Simulation summary

When Pt diffusion via vacancies in TiSi (titanium silicide) in Pnma (substituting for Ti, with an Ti vacancy partner, cell setting b < c < a) is calculated with RPBE on r²SCAN geometries (remark: not checked against measurements), the impurity–vacancy binding energy (positive if attractive) is 0.50 eV.
When Ga diffusion via vacancies in MoC (molybdenum carbide) in P6̄m2 (substituting for Mo, as a complex with a vacant Mo site) is calculated with PBEsol on r²SCAN geometries (remark: not checked against measurements; the host rearranges differently round the pair and the lone vacancy), the impurity–vacancy binding energy (positive if attractive) is 0.98 eV.
When Ga diffusion via vacancies in Ta₂C (tantalum carbide) in P3̄m1 (substituting for Ta, as a complex with a vacant Ta site) is calculated with r²SCAN (remark: not checked against measurements), the impurity–vacancy binding energy (positive if attractive) is 0.71 eV.
We ran r²SCAN on Ca migration by the vacancy mechanism in TiSi2 in Fddd (on Si's site, paired with a vacancy of Si, axes a < b < c) (remark: not checked against measurements) and found that its impurity–vacancy binding energy (positive if attractive) is 1.45 eV.
We ran PBEsol on r²SCAN geometries on Pd migration by the vacancy mechanism in TaSi2 in P6222 (on Si's site, paired with a vacancy of Si) (remark: not checked against measurements) and found that its impurity–vacancy binding energy (positive if attractive) is -0.08 eV.
When Y diffusion via vacancies in intermetallic IrAl in Pm3̄m (substituting for Al, as a complex with a vacant Al site) is calculated with optB86b-vdW on r²SCAN geometries (remark: not checked against measurements), the impurity–vacancy binding energy (positive if attractive) is 0.03 eV.
When Na diffusion via vacancies in NbSi₂ (niobium silicide) in P6₂22 (substituting for Si, as a complex with a vacant Si site) is calculated with RPBE on r²SCAN geometries (remark: not checked against measurements), the impurity–vacancy binding energy (positive if attractive) is 0.69 eV.
When Zn diffusion via vacancies in NbC (niobium carbide) in Fm3̄m (substituting for C, as a complex with a vacant C site) is calculated with optB86b-vdW on r²SCAN geometries (remark: not checked against measurements), the impurity–vacancy binding energy (positive if attractive) is -0.07 eV.
We ran optB86b-vdW on r²SCAN geometries on Sc migration by the vacancy mechanism in Ta2AlC in P63/mmc (starting from Sc on Al's site and a vacancy of Al, whose lowest pair has Sc moved to Ta's site) (remark: not checked against measurements; the host rearranges differently round the pair and the lone vacancy) and found that its impurity–vacancy binding energy (positive if attractive) is 0.06 eV.
We ran r²SCAN on La migration by the vacancy mechanism in IrO2 in P42/mnm (on Ir's site, paired with a vacancy of Ir) (remark: not checked against measurements; a structure wasn't relaxed in its final electronic state; the host rearranges differently round the pair and the lone vacancy) and found that its impurity–vacancy binding energy (positive if attractive) is 1.30 eV.
We ran RPBE on r²SCAN geometries on Cr diffusion via vacancies in intermetallic NiAl in Pm3̄m (substituting for Ni, as a complex with a vacant Ni site) (remark: not checked against measurements) and found that its impurity–vacancy binding energy (positive if attractive) is 0.09 eV.
When Ta diffusion via vacancies in intermetallic Ni₂Al₃ in P3̄m1 (substituting for Ni, as a complex with a vacant Ni site) is calculated with PBEsol on r²SCAN geometries (remark: not checked against measurements; may not be converged with the cell's size), the impurity–vacancy binding energy (positive if attractive) is 1.43 eV.
We ran PBEsol on r²SCAN geometries on Os migration by the vacancy mechanism in Ru2Al3 in I4/mmm (on Al's site, paired with a vacancy of Al) (remark: not checked against measurements; the host rearranges differently round the pair and the lone vacancy; in the lowest pair an atom of Ru has filled the Al vacancy and left its own site empty) and found that its impurity–vacancy binding energy (positive if attractive) is 0.71 eV.
When vanadium diffusion via vacancies in Nb₂N (niobium nitride) in P3̄1m (substituting for Nb, as a complex with a vacant Nb site) is calculated with optB86b-vdW on r²SCAN geometries (remark: not checked against measurements), the impurity–vacancy binding energy (positive if attractive) is 0.13 eV.
We ran PBEsol on r²SCAN geometries on Ir diffusion via vacancies in intermetallic ScAl in Pm3̄m (substituting for Sc, as a complex with a vacant Sc site) (remark: not checked against measurements; a lower resting form in this method isn't counted; may not be converged with the cell's size) and found that its impurity–vacancy binding energy (positive if attractive) is 0.12 eV.
We ran PBEsol on r²SCAN geometries on Ru diffusion via vacancies in NiSi₂ (nickel silicide) in Fm3̄m (substituting for Ni, as a complex with a vacant Ni site) (remark: not checked against measurements) and found that its impurity–vacancy binding energy (positive if attractive) is 0.02 eV.
We ran RPBE on r²SCAN geometries on Rh migration by the vacancy mechanism in RuSi in Pm-3m (on Ru's site, paired with a vacancy of Ru) (remark: not checked against measurements) and found that its impurity–vacancy binding energy (positive if attractive) is 0.18 eV.
When K migration by the vacancy mechanism in RuAl in Pm-3m (on Al's site, paired with a vacancy of Al) is calculated with RPBE on r²SCAN geometries (remark: not checked against measurements; a structure wasn't relaxed in its final electronic state; the vacancy wasn't relaxed in its final electronic state; in the lowest pair an atom of Ru has filled the Al vacancy and left its own site empty), the impurity–vacancy binding energy (positive if attractive) is 1.57 eV.
When K diffusion via vacancies in VN (vanadium nitride) in P6̄m2 (substituting for V, as a complex with a vacant V site) is calculated with r²SCAN (remark: not checked against measurements; a structure wasn't relaxed in its final electronic state), the impurity–vacancy binding energy (positive if attractive) is 1.17 eV.
When Sn diffusion via vacancies in intermetallic NbAl₃ in I4/mmm (substituting for Al, as a complex with a vacant Al site) is calculated with optB86b-vdW on r²SCAN geometries (remark: not checked against measurements), the impurity–vacancy binding energy (positive if attractive) is 0.40 eV.
When Bi diffusion via vacancies in TaN (tantalum nitride) in P6̄2m (substituting for Ta, as a complex with a vacant Ta site) is calculated with PBEsol on r²SCAN geometries (remark: not checked against measurements; may not be converged with the cell's size), the impurity–vacancy binding energy (positive if attractive) is 0.11 eV.
We ran r²SCAN on Rh migration by the vacancy mechanism in Ti3SiC2 in P63/mmc (on Si's site, paired with a vacancy of Si) (remark: not checked against measurements) and found that its impurity–vacancy binding energy (positive if attractive) is -0.04 eV.
When Mn diffusion via vacancies in ZrC (zirconium carbide) in Fm3̄m (substituting for Zr, as a complex with a vacant Zr site) is calculated with r²SCAN (remark: not checked against measurements), the impurity–vacancy binding energy (positive if attractive) is 1.02 eV.
When La migration by the vacancy mechanism in V2AlC in P63/mmc (on Al's site, paired with a vacancy of Al) is calculated with PBEsol on r²SCAN geometries (remark: not checked against measurements; may not be converged with the cell's size), the impurity–vacancy binding energy (positive if attractive) is 1.36 eV.
We ran PBEsol on r²SCAN geometries on Y migration by the vacancy mechanism in Mo2C in Pbcn (on Mo's site, paired with a vacancy of Mo, axes a < c < b) (remark: not checked against measurements) and found that its impurity–vacancy binding energy (positive if attractive) is 1.10 eV.
We ran RPBE on r²SCAN geometries on Os diffusion via vacancies in MoSi₂ (molybdenum silicide) in I4/mmm (substituting for Mo, as a complex with a vacant Mo site) (remark: not checked against measurements; may not be converged with the cell's size) and found that its impurity–vacancy binding energy (positive if attractive) is 0.26 eV.
When Sb diffusion via vacancies in ZrN (zirconium nitride) in Fm3̄m (substituting for N, as a complex with a vacant N site) is calculated with r²SCAN (remark: not checked against measurements), the impurity–vacancy binding energy (positive if attractive) is 0.22 eV.
We ran PBEsol on r²SCAN geometries on Fe migration by the vacancy mechanism in ZrSi2 in Cmcm (on Zr's site, paired with a vacancy of Zr, axes c < a < b) (remark: not checked against measurements; may not be converged with the cell's size) and found that its impurity–vacancy binding energy (positive if attractive) is 0.72 eV.
When Cd diffusion via vacancies in TiN (titanium nitride) in Fm3̄m (substituting for Ti, as a complex with a vacant Ti site) is calculated with r²SCAN (remark: not checked against measurements), the impurity–vacancy binding energy (positive if attractive) is 0.03 eV.
We ran r²SCAN on Pt diffusion via vacancies in NbB₂ (niobium boride) in P6/mmm (substituting for Nb, as a complex with a vacant Nb site) (remark: not checked against measurements; the ideal crystal is unstable in this method) and found that its impurity–vacancy binding energy (positive if attractive) is 0.57 eV.
We ran optB86b-vdW on r²SCAN geometries on Si diffusion via vacancies in MoP (molybdenum phosphide) in P6̄m2 (substituting for P, as a complex with a vacant P site) (remark: not checked against measurements) and found that its impurity–vacancy binding energy (positive if attractive) is -0.02 eV.
We ran PBEsol on r²SCAN geometries on Pt diffusion via vacancies in Ti₂CN in I4₁/amd (alloy with ordered site occupancy, diffusing atom at a Ti lattice site, forming a pair with a missing Ti atom) (remark: not checked against measurements) and found that its impurity–vacancy binding energy (positive if attractive) is 0.49 eV.